Q: What does DFT (PBEsol) give for W₂MoGeSi₅ (Cm, no. 8) ((001) plane strained biaxially by +3%)?
A: The mean density of states in a window of roughly ±0.2 eV centred on EF is 0.141 states/eV per atom, the strain energy is 38.82 meV/atom and the mean in-plane stress σ∥ (positive = tensile) is 14.12 GPa.